We ran rev-vdW-DF2 on adsorbed NO on Mo(110) (cyclopentadienyl precoverage 2.3 nm⁻²) (slab cell with a surface area of 1.75 nm²) (remark: this method missed its lab check on clean surfaces; the clean surface's cell may differ in width) and found that its change in E_ads with respect to the pristine surface (positive = less strongly bound) is -0.14 eV.
When Ru(EtCp) adsorbed on Ru(10-15) precovered with 11.8 O per nm² (slab cell with a surface area of 1.35 nm²) is calculated with optB88-vdW//rev-vdW-DF2 (remark: the same calculation in rev-vdW-DF2 missed its lab check on clean surfaces; an adsorbate's ring lies on the surface, and has nearly left its metal; the search may have missed a lower arrangement of the layer; it binds differently on the clean surface), the change in E_ads with respect to the pristine surface (positive = less strongly bound) is 1.35 eV.
We ran rev-vdW-DF2 on CHOH on Rh(211) with 2.8 preadsorbed CH₂CHCH₂ per nm² (slab cell with a surface area of 1.07 nm²) (remark: this method missed its lab check on clean surfaces; an adsorbed state may be short-lived) and found that its change in E_ads with respect to the pristine surface (positive = less strongly bound) is 0.42 eV.
When CH2OH adsorbed on Ir(211) precovered with 1.6 acac per nm² (1.82 nm² cell, acac: acetylacetonate) is calculated with RPBE//rev-vdW-DF2 (remark: the same calculation in rev-vdW-DF2 missed its lab check on clean surfaces; an adsorbed state may be short-lived; the layer has a lower arrangement that the search missed; the search may have missed a lower arrangement of the layer; the clean surface's cell may differ in width), the change in E_ads with respect to the pristine surface (positive = less strongly bound) is 0.12 eV.